Calculations on Ag_Mg in ordered LiMg0.5Cd0.5Bi [#115] (1 in every 4 substituted) with AM05 (remark: doubtful: it includes the strain energy of another functional's geometry) yield a substitutional energy of 0.9 eV.
With PET-OMat-S (machine-learned potential), we obtain for As substituting for Rh in WRh3 [P63/mmc] (1 in 18) a substitutional energy of 1.3 eV.
Calculations on Mg_Sr in BaSrRhGe [#160] (1 in every 7 substituted) with DFT-PBEsol yield a substitutional energy of 0.7 eV.
With BLYP, we obtain for Li_Zn (site 2 of 2) in ordered Cd0.2Hg0.4Zn0.4Te [#1] (1 in every 6 substituted) (remark: doubtful: it includes the strain energy of another functional's geometry) a substitutional energy of -0.5 eV.
With hybrid DFT (HSE06), we obtain for Ag_Rh in skutterudite rhodium triphosphide (1 in every 8 substituted) a substitutional energy of 5.1 eV.
With OFR2, we obtain for N_C (site 1 of 2) in ZrTi5C6 [#12] (1 in every 18 substituted) (remark: doubtful: it includes the strain energy of another functional's geometry) a substitutional energy of -2.2 eV.
Calculations on Re_Nb (12-fold site) in Nb5Te4 [#87] (1 in every 25 substituted) with vdW-DF2 (remark: doubtful: it includes the strain energy of another functional's geometry) yield a substitutional energy of -2.6 eV.
With hybrid DFT (HSE06), we obtain for B_C in Si4CGe3 [#156] (1 in every 4 substituted) a substitutional energy of -1.3 eV.
Calculations on I_Se (next to 1 Ba, 3 Sn and 2 Sr) in ordered Ba0.5Sr0.5SnSe2 [#10] (1 in every 16 substituted) with DFT (r2SCAN) (remark: doubtful: it includes the strain energy of another functional's geometry) yield a substitutional energy of 0.9 eV.
With r2SCAN+rVV10, we obtain for Ir_Co (next to 4 Al and 4 Co) in Co3Al [#225] (1 in every 24 substituted) a substitutional energy of -0.4 eV.
With optB88-vdW, we obtain for Cd_Sc in MgY2ScC [#123] (1 in every 6 substituted) (remark: doubtful: it includes the strain energy of another functional's geometry) a substitutional energy of 1.1 eV.
With hybrid DFT (HSE06), we obtain for P_As (next to 6 Hf) in ordered Hf1.5Zr0.5BiAs [#156] (1 in every 8 substituted) a substitutional energy of -0.8 eV.
With DFT (r2SCAN), we obtain for Ga substituting for Pt in Pt2B [P63/mmc] (1 in 16) a substitutional energy of -0.5 eV.
With DFT (r2SCAN), we obtain for Si substituting for Ga (site 1 of 3) in Sr2PtPd3Ga4 [P-4m2] (1 in 16) a substitutional energy of 0.1 eV.
With DFT-PBEsol, we obtain for F_B in FeB-type titanium monoboride (1 in every 16 substituted) a substitutional energy of -0.2 eV.
With MACE-MPA-0 (machine-learned potential), we obtain for N_O in Sr2Ti2AsSbOF2 [#107] (1 in every 4 substituted) a substitutional energy of 2.5 eV.
Calculations on Zn_Co (site 4 of 4) in ordered CoGe0.625Si0.375 [#146] (1 in every 16 substituted) with SevenNet-0 (machine-learned potential) yield a substitutional energy of 1.6 eV.
With N12, we obtain for In_Ga in Fe5Ga [#12] (1 in every 4 substituted) (remark: doubtful: it includes the strain energy of another functional's geometry) a substitutional energy of 1.5 eV.
Calculations on Na_Sr in SrPdSb [#109] (1 in every 10 substituted) with r2SCAN+D3(BJ) yield a substitutional energy of 2.1 eV.
With DFT (r2SCAN), we obtain for Zr substituting for Sc (next to 9 Ag and 1 Au) in Sc2AuAg3 [P4mm] (1 in 8) a substitutional energy of 0.7 eV.
With PET-OMat-S (machine-learned potential), we obtain for Hf_Sc in ScRhGe [#62] (1 in every 8 substituted) a substitutional energy of 0.4 eV.
Calculations on Mn_Ru in Ta2W2Ru [#139] (1 in every 5 substituted) with DFT (r2SCAN) (remark: doubtful: a missing or small moment may come from starting with too little spin, or none) yield a substitutional energy of 0.5 eV.
With rVV10, we obtain for In_Sn (site 2 of 2) in Zr2Sn3S10 [#164] (1 in every 9 substituted) a substitutional energy of 0.7 eV.
Calculations on Cd_Cr in Cu2Cr3TaS8 [#166] (1 in every 6 substituted) with BEEF-vdW (remark: not the ground state; doubtful: it includes the strain energy of another functional's geometry) yield a substitutional energy of 1.7 eV.